| Crystal | System | Functional | Remark | Stable charge across the gap of amorphous InGaZn4O7 [e] |
|---|---|---|---|---|
| oxygen vacancy (V_O) close to the interface between amorphous HfO₂ and amorphous InGaZn₄O₇ | a-HfO₂ side, 4.3 Å from interface 2, site with 4 Hf nearest neighbors | r²SCAN | one site in one model; shallow levels aren't counted; a lower structure may be missing | 2 |
| near-interface Ga_Al in an a-Al₂O₃/a-InGaZn₄O₇ stack | a-Al₂O₃ side, 5.2 Å from interface 1, site with 4 O nearest neighbors | HISS | one site in one model; shallow levels aren't counted | 0.00 |